Calculated properties

- LaAlSi2 (P-3m1, trigonal), (11-20) face, 10.4 Å thick layer: DFT-HSE06 density of states within about 0.2 eV of the Fermi energy 0.266 states/eV per atom